HSE06 hybrid DFT predicts that a Ga monovacancy complexed with a Sc substitutional on Ga in gallium nitride (charge -2, spin 1/2, about C1 symmetry, nucleus: Ga with 4 N at 1.92 to 1.96 Å, 1.92 Å from the atom with the most spin, the lower in isotropic coupling's size of 2 such) has a nuclear quadrupole coupling constant (NQCC) of gallium-69 of 14.5 MHz, a η of 0.16, a Voronoi atomic spin population ρ of -0.005 electrons, a l = 0 projected spin population in the atom's PAW sphere of -0.006 electrons, a PAW-sphere p spin population of the atom of -0.011 electrons and a d-orbital spin population in the atom's PAW sphere of 0.009 electrons.